Simulation summary

Calculations on Al5NAs2Bi2 [R3m] (using the Al5NAs2Sb2 cell parameters) with N12 yield an electronic density of states near the Fermi level (within about 0.2 eV) of 0.222 states/eV per atom. Calculations on Fe5Co2Ni [F222] with r2SCAN meta-GGA yield an electronic density of states near the Fermi level (within about 0.2 eV) of 0.714 states/eV per atom, a spin polarization around the Fermi energy of -67.23 % and a maximum local spin moment of 2.855 μ_B.